At the r2SCAN meta-GGA level, the Re/a-SiO2 interface (remark: a learned potential made the glass) shows an effective work function of the metal on the dielectric of 4.22 eV, a Φ_m of the separated electrode of 4.46 eV and an unrelaxed W_sep of 1.18 J/m^2.
According to r2SCAN meta-GGA, Pt3Be on amorphous ZrO2 (remark: a learned potential made the glass; this method failed a lab check: effective work function on HfO₂) has an effective work function of the metal on the dielectric of 4.96 eV.
According to r2SCAN meta-GGA, CrSc on amorphous HfO2 (remark: a learned potential made the glass; this method failed a lab check: effective work function on HfO₂) has an effective work function of the metal on the dielectric of 3.30 eV.
According to r2SCAN meta-GGA, the Zn3Ag/a-HfO2 interface (remark: a learned potential made the glass; this method failed a lab check: effective work function on HfO₂) has an effective work function of the metal on the dielectric of 4.02 eV.
At the r2SCAN meta-GGA level, Hf3Mg on amorphous HfO2 (remark: a learned potential made the glass; this method failed a lab check: effective work function on HfO₂) shows an effective work function of the metal on the dielectric of 3.39 eV.
According to r2SCAN meta-GGA, the AgNb/a-SiO2 interface (remark: a learned potential made the glass) has an effective work function of the metal on the dielectric of 3.79 eV, a Φ_m of the separated electrode of 3.93 eV and an unrelaxed W_sep of 0.268 J/m^2.
According to r2SCAN meta-GGA, Ir3Cd on amorphous HfO2 (remark: a learned potential made the glass; this method failed a lab check: effective work function on HfO₂) has an effective work function of the metal on the dielectric of 4.23 eV.
According to r2SCAN meta-GGA, ReTa on amorphous ZrO2 (remark: a learned potential made the glass; this method failed a lab check: effective work function on HfO₂) has an effective work function of the metal on the dielectric of 3.97 eV.
According to r2SCAN meta-GGA, SnSr on amorphous HfO2 (remark: a learned potential made the glass; this method failed a lab check: effective work function on HfO₂) has an effective work function of the metal on the dielectric of 3.23 eV.
At the r2SCAN meta-GGA level, the V3Cr/a-ZrO2 interface (remark: a learned potential made the glass; this method failed a lab check: effective work function on HfO₂) shows an effective work function of the metal on the dielectric of 3.91 eV.
According to r2SCAN meta-GGA, the Ba3Sr/a-HfO2 interface (remark: a learned potential made the glass; this method failed a lab check: effective work function on HfO₂) has an effective work function of the metal on the dielectric of 3.33 eV.
According to r2SCAN meta-GGA, the AlZr/a-HfSiO4 interface (remark: a learned potential made the glass; this method failed a lab check: effective work function on HfO₂) has an effective work function of the metal on the dielectric of 3.92 eV.